First-principles data

SrZnOS in P63mc / PBE / net magnetic moment μ 0.0 μB/atom
BeV₂O₆ in I4/mmm / r2SCAN / mean atomic volume 23 Å³/atom
Gd₂Lu₃Pb₃ in P6₃/mcm / r2SCAN / formation energy -0.6 eV per atom
Dy₃Au₈In₅ in Pm-3m / PBE / ρ_calc 12.71 g/cm3 / energy relative to competing phases 46 meV atom⁻¹ / N(EF) 0.48 per eV per atom